Hf4 Rh1 Zn1 (space group P4/mmm, No. 123), +3% equibiaxial strain in (001), other strain components zero; r2SCAN; average nearest-neighbor distance: 2.913 Å; shortest Hf–X distance (X in the first shell): 2.874 Å; distance from Hf to its farthest first-shell neighbor: 3.645 Å
Al2B2AsBi3 (space group C2), on the lattice of Ga2B2AsBi3; r2SCAN; average nearest-neighbor distance: 2.316 Å; mean bond length between the Al site and its 4 nearest neighbours: 2.664 Å
HfNbFe (space group Imma), on the lattice of TaNbFe; r2SCAN; average nearest-neighbor distance: 2.584 Å; mean bond length between the Hf site and its 16 nearest neighbours: 3.025 Å
Au2ZnSiSe2S2 (space group C2), on the lattice of Ag2ZnSiSe2S2; PBEsol; average nearest-neighbor distance: 2.295 Å
Ba2 O3 Zn1 (space group Pnma, No. 62), cell parameters taken from Sr2ZnO3; HSE06; average nearest-neighbor distance: 2.156 Å; Ba-site bond distance averaged over the first neighbor shell: 2.621 Å
S2 Se1 Sn4 Te1 (space group P4mm, No. 99), cell parameters taken from Pb4S2SeTe; r2SCAN; average nearest-neighbor distance: 2.758 Å; mean bond length between the Sn site and its 6 nearest neighbours: 3.124 Å
Hf4In2CO (space group P-3m1), on the lattice of Ti4In2CO; r2SCAN; average nearest-neighbor distance: 2.355 Å; mean bond length between the Hf site and its 3 nearest neighbours: 2.181 Å
Co1 Ga2 Nb1 (space group P4/mmm, No. 123), cell parameters taken from VCoGa2; r2SCAN; average nearest-neighbor distance: 2.484 Å; mean bond length between the Nb site and its 12 nearest neighbours: 2.752 Å
N2 S1 Ti2 (space group P-3m1, No. 164), cell parameters taken from Hf2N2S; r2SCAN; average nearest-neighbor distance: 2.190 Å; mean bond length between the Ti site and its 4 nearest neighbours: 2.075 Å
Pb1 Se1 Te1 Zn1 (space group Cc, No. 9), cell parameters taken from CdZnSeTe; PBEsol; average nearest-neighbor distance: 2.574 Å; mean bond length between the Pb site and its 4 nearest neighbours: 3.046 Å
Cu2 Nb3 (space group I4/mmm, No. 139), cell parameters taken from V3Cu2; r2SCAN; average nearest-neighbor distance: 2.487 Å; mean bond length between the Nb site and its 14 nearest neighbours: 2.739 Å
copper gallium disulfide (space group I-42d, No. 122), cell parameters taken from CuInS2; r2SCAN; average nearest-neighbor distance: 2.389 Å; mean bond length between the Ga site and its 4 nearest neighbours: 2.380 Å
Ag1 Cu1 Ge1 S4 Zn1 (space group I-4, No. 82), [110]–[001] shear strain: +2.25%; HSE06; average nearest-neighbor distance: 2.302 Å; shortest Ag–X distance (X in the first shell): 2.515 Å; distance from Ag to its farthest first-shell neighbor: 2.523 Å
Ag2 La1 Si2 Sr1 (space group P-3m1, No. 164), cell parameters taken from SrLaAg2Ge2; r2SCAN; average nearest-neighbor distance: 2.840 Å; mean bond length between the Si site and its 3 nearest neighbours: 2.596 Å
Ag1 Ba1 Bi1 Sr1 (space group F-43m, No. 216), +4.5% equibiaxial strain in (111), other strain components zero; HSE06; average nearest-neighbor distance: 3.561 Å; shortest Ag–X distance (X in the first shell): 3.537 Å; distance from Ag to its farthest first-shell neighbor: 3.734 Å
Au1 Ga1 Mg1 Se3 (space group Cm, No. 8), cell parameters taken from MgAgGaSe3; r2SCAN; average nearest-neighbor distance: 2.443 Å; mean bond length between the Au site and its 4 nearest neighbours: 2.670 Å
C3 Ta2 Ti2 (space group C2/m, No. 12), cell parameters taken from Cr2Ta2C3; r2SCAN; average nearest-neighbor distance: 1.988 Å; mean bond length between the Ti site and its 4 nearest neighbours: 2.025 Å
Mo5Pt (space group Cmmm), on the lattice of V5Pt; PBEsol; average nearest-neighbor distance: 2.520 Å; Mo-site bond distance averaged over the first neighbor shell: 2.726 Å
Mn2 Pd1 Ti3 (space group P4/mmm, No. 123), cell parameters taken from Hf3Mn2Pd; r2SCAN; average nearest-neighbor distance: 2.704 Å; Ti-site bond distance averaged over the first neighbor shell: 2.919 Å
potassium hexafluoroarsenate(V) (space group R-3, No. 148), uniaxial ε_[0001] = +3%, ε⊥ = 0; r2SCAN; average nearest-neighbor distance: 1.881 Å; shortest F–X distance (X in the first shell): 1.741 Å; distance from F to its farthest first-shell neighbor: 1.741 Å
anti-K2NiF4-type Ca4Bi2O, [100]–[001] shear strain: +1.5%; r2SCAN; average nearest-neighbor distance: 2.711 Å; shortest Bi–X distance (X in the first shell): 3.243 Å; distance from Bi to its farthest first-shell neighbor: 3.373 Å
hafnium triselenide (space group P21/m, No. 11), [100]–[010] shear strain: +2.25%; r2SCAN+D3(BJ); average nearest-neighbor distance: 2.531 Å; shortest Hf–X distance (X in the first shell): 2.706 Å; distance from Hf to its farthest first-shell neighbor: 2.872 Å
Cu1 Se2 Zr1 (space group P-3m1, No. 164), cell parameters taken from LiZrSe2; r2SCAN; average nearest-neighbor distance: 2.711 Å; mean bond length between the Cu site and its 6 nearest neighbours: 2.692 Å
C1 Ga3 (space group R-3m, No. 166), cell parameters taken from Al3C; PBEsol; average nearest-neighbor distance: 2.272 Å; Ga-site bond distance averaged over the first neighbor shell: 2.651 Å
tetradymite Bi2Te2S, [1-100]–[0001] shear strain: +3.38%; r2SCAN+rVV10; average nearest-neighbor distance: 3.011 Å; shortest Bi–X distance (X in the first shell): 3.000 Å; distance from Bi to its farthest first-shell neighbor: 3.036 Å
Hf2 O8 Ti1 Zr1 (space group C222, No. 21), cell parameters taken from ZrTiGe2O8; r2SCAN; average nearest-neighbor distance: 1.908 Å; mean bond length between the Hf site and its 6 nearest neighbours: 1.990 Å
Ca2YS3 (space group P-3m1), +3% uniaxial strain along [0001], other dimensions held; r2SCAN; average nearest-neighbor distance: 2.827 Å; shortest S–X distance (X in the first shell): 2.810 Å; distance from S to its farthest first-shell neighbor: 2.868 Å
PbGeO4 (space group P-421m), on the lattice of SnGeO4; r2SCAN; average nearest-neighbor distance: 1.890 Å; mean bond length between the Pb site and its 6 nearest neighbours: 2.091 Å
Ge1 Mg4 Se5 (space group I4/m, No. 87); HSE06 (remark: doubtful: the cell's symmetry or starting geometry may have kept it from a lower structure); average nearest-neighbor distance: 2.729 Å
Ti4NiAg (space group Cmmm), on the lattice of Ti4PdAg; r2SCAN; average nearest-neighbor distance: 2.813 Å; mean bond length between the Ni site and its 12 nearest neighbours: 2.855 Å
Hf2 O1 Ti2 (space group P4/mmm, No. 123), uniaxial ε_[110] = +2%, ε⊥ = 0; r2SCAN; average nearest-neighbor distance: 2.336 Å; shortest Ti–X distance (X in the first shell): 2.150 Å; distance from Ti to its farthest first-shell neighbor: 2.150 Å
O3-type sodium cobalt oxide, +2% equibiaxial strain in (0001), other strain components zero; PBEsol; average nearest-neighbor distance: 2.049 Å; shortest O–X distance (X in the first shell): 1.947 Å; distance from O to its farthest first-shell neighbor: 1.947 Å